DFT results

## TiN (100), bare, tricarbonyl(trimethylenemethane)ruthenium adsorbed on a full inhibitor layer of 2,2,6,6-tetramethyl-3,5-heptanedione (enol) (bound by Hthd → C11H19O2* + ½ H2; 1.7 per nm²), less one molecule per cell,, A = 1.78 nm², P = 10 Pa
transition-state theory on optB88-vdW//r2SCAN+rVV10 results
remark: not checked against measurements; its electronic state is in doubt; with estimated vibrations
log10 of the equilibrium fractional coverage by the intact molecule, ignoring reactions (250 °C): -2.5

## clean Cu(111), dichlorodimethylsilane adsorbed, A = 0.88 nm², P = 10 Pa
transition-state theory on rev-vdW-DF2//r2SCAN+rVV10 results
remark: this method missed its lab check on desorption
log10 of the equilibrium fractional coverage by the intact molecule, ignoring reactions (250 °C): -8.8

## amorphous HfO$_{2}$ surface with an OH density of 6.7 nm⁻², trichloro(propyl)silane adsorbed, A = 1.19 nm², P = 10 Pa
transition-state theory on HSE06-D3(BJ)//r2SCAN+rVV10 results
remark: not checked against measurements; includes a rearrangement of the surface; one patch of a glass that a learned potential made
log10 of the equilibrium fractional coverage by the intact molecule, ignoring reactions (250 °C): -4.6

## dried amorphous SiO2, with strained, exposed Si and 1.4 free OH per nm², HfCl4 adsorbed on a full inhibitor layer of (dimethylamino)trimethylsilane (bound by SiMe3(NMe2) → SiC3H9* + C2H6N*; 0.7 per nm²), 1.45 nm² cell, gas at 10 Pa
transition-state theory on rev-vdW-DF2//r2SCAN+rVV10 results
remark: not checked against measurements; one patch of a glass that a learned potential made; the slab has a lower form; with estimated vibrations
log10 of the equilibrium fractional coverage by the intact molecule, ignoring reactions (250 °C): -7.1

## bare Ru(0001), bis(ethylcyclopentadienyl)ruthenium adsorbed on a full inhibitor layer of pinacolborane (bound by HBpin → BC6H12O2* + ½ H2; 2.5 per nm²), 1.57 nm² cell, gas at 10 Pa
transition-state theory on r2SCAN+rVV10 results
remark: not checked against measurements; with estimated vibrations
log10 of the equilibrium fractional coverage by the intact molecule, ignoring reactions (250 °C): -8.9

## bare W(110), TaCl5 adsorbed on a full inhibitor layer of butanethiol (bound by BuSH → C4H9S* + ½ H2; 6.1 per nm²), 1.48 nm² cell, gas at 10 Pa
transition-state theory on rev-vdW-DF2//r2SCAN+rVV10 results
remark: not checked against measurements; with estimated vibrations
log10 of the equilibrium fractional coverage by the intact molecule, ignoring reactions (400 °C): -9.2

## amorphous Si3N4 with 4.3 NH2 and 4.3 NH per nm², carrying the product of N-H* + Ru(EtCp)(NC4H4) → N-Ru(EtCp)* + pyrrole, H2 adsorbed, 1.16 nm² cell, gas at 10 Pa
transition-state theory on rev-vdW-DF2//r2SCAN+rVV10 results
remark: not checked against measurements; one patch of a glass that a learned potential made; the precursor's own reaction is doubtful; the slab has a lower form
log10 of the equilibrium fractional coverage by the intact molecule, ignoring reactions (250 °C): -7.6